{"formula": "Mo₂N", "sg": "P6₃/mmc", "xc": "DFT-PBEsol", "product of resistivity and electron mean free path along the c direction [10⁻¹⁶ Ω m²]": 5.702}
{"formula": "TaTiSi2As2", "sg": "P4mm", "case": "on the lattice of TaVSi2As2", "xc": "DFT-PBEsol", "product of resistivity and electron mean free path along the c direction [10⁻¹⁶ Ω m²]": 48.38}
{"formula": "ZrN", "sg": "P6̄2m", "case": "cell parameters taken from ZrO", "xc": "DFT-r2SCAN", "product of resistivity and electron mean free path along the c direction [10⁻¹⁶ Ω m²]": 10.12}
{"formula": "SrMgCuSi2", "sg": "I-4m2", "xc": "DFT-r2SCAN", "product of resistivity and electron mean free path along the c direction [10⁻¹⁶ Ω m²]": 22.26}
{"formula": "CaNi₂As₂", "sg": "I4/mmm", "xc": "DFT-PBEsol", "product of resistivity and electron mean free path along the c direction [10⁻¹⁶ Ω m²]": 9.048}
{"formula": "Ca₂Sn₂SiP", "sg": "P4mm", "xc": "DFT-r2SCAN", "product of resistivity and electron mean free path along the c direction [10⁻¹⁶ Ω m²]": 56.47}
{"formula": "ZrVSn", "sg": "P4/nmm", "case": "cell parameters taken from ZrTiSn", "xc": "DFT-r2SCAN", "product of resistivity and electron mean free path along the c direction [10⁻¹⁶ Ω m²]": 39.85}
{"formula": "Ti2AgNiAl2", "sg": "P-6m2", "xc": "DFT-r2SCAN", "product of resistivity and electron mean free path along the c direction [10⁻¹⁶ Ω m²]": 4.373}
{"formula": "BaRu₂Sb₂", "sg": "I4/mmm", "xc": "DFT-PBEsol", "product of resistivity and electron mean free path along the c direction [10⁻¹⁶ Ω m²]": 21.97}
{"formula": "ScBC", "sg": "P6₃/mmc", "xc": "r²SCAN+D3(BJ)-ATM", "product of resistivity and electron mean free path along the c direction [10⁻¹⁶ Ω m²]": 16.76}
{"formula": "AgCu₂", "sg": "P6₃/mmc", "xc": "DFT-r2SCAN", "product of resistivity and electron mean free path along the c direction [10⁻¹⁶ Ω m²]": 8.575}
{"formula": "Ti4Al", "sg": "I4/m", "xc": "DFT-PBEsol", "product of resistivity and electron mean free path along the c direction [10⁻¹⁶ Ω m²]": 12.66}
{"formula": "Ta₂PtAl₃", "sg": "R3̄m", "xc": "DFT-r2SCAN", "product of resistivity and electron mean free path along the c direction [10⁻¹⁶ Ω m²]": 15.10}
{"formula": "Lu3GeS2", "sg": "P-3m1", "xc": "DFT-r2SCAN", "product of resistivity and electron mean free path along the c direction [10⁻¹⁶ Ω m²]": 27.06}
{"formula": "Ba3In2Zn", "sg": "P4/mmm", "case": "on the lattice of Ba3Mg2Zn", "xc": "DFT-r2SCAN", "product of resistivity and electron mean free path along the c direction [10⁻¹⁶ Ω m²]": 21.21}
{"formula": "MgLuNi₂P₂", "sg": "P3̄m1", "xc": "DFT-PBEsol", "product of resistivity and electron mean free path along the c direction [10⁻¹⁶ Ω m²]": 42.97}